We ran ωB97M-V//ωB97X-D3(BJ) on the gas-phase dissociative electron attachment e⁻ + MoO2(OEt) → MoO(OEt) + O⁻ (remark: not checked against measurements) and found that its thermodynamic threshold (T = 0 K) is 4.72 eV.

When the gas-phase dissociative electron attachment e⁻ + Ti(allyl)Cl3 → Ti(allyl)Cl2⁻ + Cl is calculated with ωB97M-V//ωB97X-D3(BJ) (remark: not checked against measurements; a ground state's spin is unsure), the thermodynamic threshold (T = 0 K) is 1.86 eV.

When the gas-phase dissociative electron attachment e⁻ + VCp → V⁻ + Cp is calculated with B2GP-PLYP-D3(BJ)//ωB97X-D3(BJ) (remark: not checked against measurements), the thermodynamic threshold (T = 0 K) is 3.17 eV.

We ran r2SCAN-D4//ωB97X-D3(BJ) on the reaction SiHBrI2(g) + e⁻ → SiBrI2⁻(g) + H(g) (remark: not checked against measurements) and found that its thermodynamic threshold (T = 0 K) is 0.37 eV.

When the gas-phase dissociative ionization e⁻ + Si(SH)3 → Si(SH)2⁺ + SH + 2 e⁻ is calculated with r2SCAN-D4//ωB97X-D3(BJ) (remark: not checked against measurements), the thermodynamic threshold (T = 0 K) is 10.58 eV.

When the electron-induced ion-pair dissociation of gaseous SiCl3(OCH2CF3) into the SiCl3⁻ anion and a rearranged OCH2CF3⁺ cation is calculated with B2GP-PLYP-D3(BJ)//ωB97X-D3(BJ) (remark: not checked against measurements), the thermodynamic threshold (T = 0 K) is 9.97 eV.

When the reaction H2NCH2CH2NH2(g) + e⁻ → NH2CH2CH2NH(g) + H⁻(g) (parent molecule: ethylenediamine) is calculated with PBE0-D3(BJ)//ωB97X-D3(BJ) (remark: not checked against measurements), the thermodynamic threshold (T = 0 K) is 3.46 eV.

We ran PBE0-D3(BJ)//ωB97X-D3(BJ) on the gas-phase ion-pair formation e⁻ + HfCpBr2 → HfCpBr⁺ + Br⁻ + e⁻ (remark: not checked against measurements) and found that its thermodynamic threshold (T = 0 K) is 7.73 eV.

When the gas-phase ion-pair formation e⁻ + MoOCl(NEtMe) → MoCl(NEtMe)⁺ (rearranged) + O⁻ + e⁻ is calculated with PBE0-D3(BJ)//ωB97X-D3(BJ) (remark: not checked against measurements; a ground state's spin is unsure), the thermodynamic threshold (T = 0 K) is 11.60 eV.

When the gas-phase dissociative electron attachment e⁻ + HfCl2(OtBu) → HfCl(OtBu) + Cl⁻ is calculated with B2GP-PLYP-D3(BJ)//ωB97X-D3(BJ) (remark: not checked against measurements; the spin-orbit correction may lower a closed shell slightly too much), the thermodynamic threshold (T = 0 K) is 1.59 eV.

We ran CCSD(T)//ωB97X-D3(BJ) on the gas-phase dissociative ionization e⁻ + mmp → Me2CO + CH2OMe⁺ + 2 e⁻ (parent molecule: 1-methoxy-2-methyl-2-propoxyl radical) (remark: not checked against measurements) and found that its thermodynamic threshold (T = 0 K) is 6.92 eV.

We ran CCSD(T)//ωB97X-D3(BJ) on the gas-phase dissociative ionization e⁻ + RhOCl → RhCl⁺ + O + 2 e⁻ (remark: not checked against measurements; some of this molecule's thresholds have a large triples correction) and found that its thermodynamic threshold (T = 0 K) is 12.91 eV.

When the gas-phase dissociative electron attachment e⁻ + SiH2Et → SiHEt + H⁻ is calculated with ωB97M-V//ωB97X-D3(BJ) (remark: not checked against measurements), the thermodynamic threshold (T = 0 K) is 1.99 eV.

We ran r2SCAN-D4//ωB97X-D3(BJ) on the reaction TeCl3(g) + e⁻ → TeCl2⁻(g) + Cl(g) (remark: not checked against measurements) and found that its thermodynamic threshold (T = 0 K) is -0.89 eV.

When the process SiH3(CF3)(g) + e⁻ → SiH2(CF3)(g) + H⁺(g) + 2e⁻ is calculated with r2SCAN-D4//ωB97X-D3(BJ) (remark: not checked against measurements), the thermodynamic threshold (T = 0 K) is 17.36 eV.

When the gas-phase dissociative electron attachment e⁻ + Ru(C4H6)(CO)2 → Ru(CO)2⁻ + 1,3-C4H6 (ligand: butadiene) is calculated with PBE0-D3(BJ)//ωB97X-D3(BJ) (remark: not checked against measurements), the thermodynamic threshold (T = 0 K) is 1.35 eV.